Formula  Symmetry  Case  Functional  Remark  Result
GaAs  F-43m  Si on Ga's site at the Ga core of the Frank partial of vacancy type, Burgers vector 1/3⟨111⟩, line along ⟨110⟩, fault plane (111), lowest core structure found, one defect per 16.0 Å of line  r2SCAN  -  nearest-neighbour distance of Si in the bulk, charge state +1 2.40 Å; Löwdin charge of Si in the bulk, charge state +1 0.38 e
otherwise adsorbate-free Si₀.₅Ge₀.₅(001) 2×1 surface, epitaxially strained to Si (−2.0%)  -  reaction GaCH3* → Ga* + CH3* (decomposition of an adsorbed fragment; the group's CH3 moves to a surface Ge atom that is bonded to its site) bridging neighbouring atoms of two dimers in one row (Si and Si), slab model with a 2.36 nm² lateral cell  HSE06-D3(BJ)//r2SCAN+rVV10  not checked against measurements; one random arrangement of the alloy; the reference surface relaxed to a lower form  reaction energy -0.51 eV
SiO₂ in the α-cristobalite phase with 4.9 Cl atoms per nm² on its (101) facet  -  one impact of a neutral 25 eV Ar atom, normal incidence, aim point 0.1 Å from the highest-lying Si, line–atom distances 0.79 Å (Cl, 1.9 Å above top) and 0.10 Å (Si, at top), 0 K slab, at the peak of the force on the projectile  r2SCAN  not checked against measurements; one trajectory, not a mean  system potential energy measured from that of the unperturbed target and the free projectile 10.70 eV
gaseous ScCl3(OMe2)  -  name: trichloro(dimethyl ether)scandium  G0W0@ωB97X-D3(BJ)//ωB97X-D3(BJ)  not checked against measurements  binding energy of occupied level 1, counted from the highest, with levels of like energy grouped 11.1 eV; binding energy of occupied level 2, counted from the highest, with levels of like energy grouped 11.5 eV; binding energy of occupied level 3, counted from the highest, with levels of like energy grouped 11.7 eV; binding energy of occupied level 4, counted from the highest, with levels of like energy grouped 12.1 eV; binding energy of occupied level 5, counted from the highest, with levels of like energy grouped 12.7 eV; binding energy of occupied level 6, counted from the highest, with levels of like energy grouped 12.8 eV
AlSc  Pm-3m  substitutional silicon impurity at the scandium site  PBEsol on r2SCAN geometries  not checked against measurements; may not be converged with the cell's size  dissolution energy of Si with elemental bulk Si and Sc as reference states 1.33 eV
β-N₄Si₃  -  substitutional aluminum impurity at the silicon site adjacent to a substitutional boron impurity at the silicon site, charge -1, spin 1/2, about Cs symmetry, nucleus: N with 1 B at 1.63 Å, 1 Si at 1.78 Å and 1 Al at 1.90 Å, with the most spin  r2SCAN on HSE06 geometries  -  ¹⁴N quadrupole coupling constant e²qQ/h 3.90 MHz; integrated spin magnetization in the atom's Voronoi volume 0.735 electrons
Se-doped SiGe (F-43m, 3.7×10²⁰ cm⁻³, 1.56% of Ge sites substituted)  -  neutral dopants arranged periodically in an ordered alloy, fixed undoped r2SCAN cell, without spin-orbit interaction  LAK on r2SCAN geometries  not checked against measurements; its carriers are neither clearly free nor bound  VBM energy of the doped crystal relative to the pristine VBM, after alignment at the host cores -0.043 eV; unfolded spectral weight of the valence band maximum 98 %; selenium character of the valence band edge 0.7 %
bare tetragonal SrTiO3(001), SrO-ended  -  recoil ejection of O from the surface, kick along the outward normal to the O atom, which has 1 O-Ti and 4 O-Sr bonds to the surface and is outermost, 1.21 nm² cell at 0 K  HSE06 on r2SCAN geometries  not checked against measurements  unrelaxed removal energy of neutral O (all atoms fixed) 8.30 eV